DFT results

compound	space group	system	theory	remark	result
tetragonal BaCuSn3	#107	-1% biaxial strain in the (100) plane	PBEsol	-	DOS near EF (about ±0.2 eV) 0.271 states/eV per atom; E(ε) − E(0) 1.456 meV atom⁻¹; average in-plane stress (σxx + σyy)/2 (tensile > 0) -0.777 GPa
orthorhombic LuWO4	#65	-	PBEsol	doubtful: a missing or small moment may come from starting with too little spin, or none	DOS near EF (about ±0.2 eV) 0.475 states/eV per atom
AgNi2Co3	P4/mmm	-	OFR2	-	DOS near EF (about ±0.2 eV) 0.944 states/eV per atom; spin polarization ratio near the Fermi energy -70.62 %; maximum spin magnetic moment on a single atom 1.828 Bohr magnetons
WC-type molybdenum mononitride	#187	+2.25% shear strain between [1-100] and [11-20]	GW (G₀W₀@PBEsol)	-	DOS near EF (about ±0.2 eV) 0.536 states/eV per atom; mean Fermi velocity ⟨vF⟩ 6.480 10⁵ m/s
orthorhombic TiAgB	#63	-1.2% biaxial strain in the (100) plane	SCAN	-	DOS near EF (about ±0.2 eV) 0.371 states/eV per atom
orthorhombic Sc4AsTe3	#65	-	HSE06	-	DOS near EF (about ±0.2 eV) 0.376 states/eV per atom
tetragonal LaPdGe2Si	#107	-2% biaxial strain in the (100) plane	PBEsol	-	DOS near EF (about ±0.2 eV) 0.277 states/eV per atom; average in-plane stress (σxx + σyy)/2 (tensile > 0) -3.284 GPa
hexagonal Ti6PdSb2	#189	-	LAK	-	DOS near EF (about ±0.2 eV) 0.747 states/eV per atom
rhombohedral CuSn2Sb	#160	-	optB88-vdW	-	DOS near EF (about ±0.2 eV) 0.490 states/eV per atom
TiVC	P4/nmm	on the lattice of TiVN	LDA	-	DOS near EF (about ±0.2 eV) 0.785 states/eV per atom
CrB-type zirconium monosilicide	-	+2.4% uniaxial strain along [010], other dimensions held	r2SCAN+SOC	-	DOS near EF (about ±0.2 eV) 0.276 states/eV per atom; mean Fermi velocity ⟨vF⟩ 5.182 10⁵ m/s; E(ε) − E(0) 10.00 meV atom⁻¹; uniaxial stress (+ tensile, − compressive) 7.315 GPa
VMo2CrO6	R3	-	PBEsol+SOC	-	DOS near EF (about ±0.2 eV) 0.467 states/eV per atom
hexagonal ZrAgAl	#187	+1.5% uniaxial strain along [0001]	AM05	-	DOS near EF (about ±0.2 eV) 0.675 states/eV per atom; mean Fermi velocity ⟨vF⟩ 3.671 10⁵ m/s; E(ε) − E(0) 0.581 meV atom⁻¹; uniaxial stress (+ tensile, − compressive) 1.125 GPa
tetragonal NbW2Ir3	#123	-	rev-vdW-DF2	-	DOS near EF (about ±0.2 eV) 0.622 states/eV per atom
Hf3TaN4	Pmm2	-	r2SCAN	-	DOS near EF (about ±0.2 eV) 0.311 states/eV per atom
YLiAu4	R3m	on the lattice of YPdAu4	r2SCAN-L	-	DOS near EF (about ±0.2 eV) 0.450 states/eV per atom
NbV5	P-3m1	-	TM	-	DOS near EF (about ±0.2 eV) 1.640 states/eV per atom
monoclinic NbW4Mo	#12	+3% uniaxial strain along [010]	vdW-DF2	-	DOS near EF (about ±0.2 eV) 0.438 states/eV per atom; E(ε) − E(0) 12.96 meV atom⁻¹; uniaxial stress (+ tensile, − compressive) 8.035 GPa
BaCaMg	I4mm	+2% biaxial strain in the (110) plane, other dimensions held	HSE06	-	DOS near EF (about ±0.2 eV) 1.018 states/eV per atom; mean Fermi velocity ⟨vF⟩ 3.152 10⁵ m/s; E(ε) − E(0) 3.953 meV atom⁻¹; average in-plane stress (σxx + σyy)/2 (tensile > 0) 0.711 GPa
trigonal Zr3TeSe5	#157	on the lattice of Ti3TeSe5	HSE06+D3(BJ)	-	DOS near EF (about ±0.2 eV) 0.169 states/eV per atom
Zr2AuZn	Cmmm	-	HSE06	-	DOS near EF (about ±0.2 eV) 0.630 states/eV per atom; mean Fermi velocity ⟨vF⟩ 6.120 10⁵ m/s; arithmetic mean of the Voigt and Reuss shear moduli 51.94 GPa; E_Hill 136.2 GPa; ν (Hill average) 0.311; polycrystalline longitudinal sound velocity 4.426 km s⁻¹
orthorhombic W2Nb	#65	-	r2SCAN	-	DOS near EF (about ±0.2 eV) 0.417 states/eV per atom; directionally averaged bare plasma frequency 7.269 eV; direction-averaged ρλ 8.801 10⁻¹⁶ Ω m²
orthorhombic Zr3Ru	#71	-	optB88-vdW	-	DOS near EF (about ±0.2 eV) 1.012 states/eV per atom; mean Fermi velocity ⟨vF⟩ 3.451 10⁵ m/s
hexagonal dimagnesium silicide	#189	-	optB88-vdW	-	DOS near EF (about ±0.2 eV) 0.231 states/eV per atom